Computed values

Mg5ZnO6 (space group Cmmm)
functional: PBE
lattice constant a: 4.263 Å
lattice constant b: 12.79 Å
lattice constant c: 4.263 Å
density: 4.041 g/cm³
mean distance to the nearest neighbour: 2.121 Å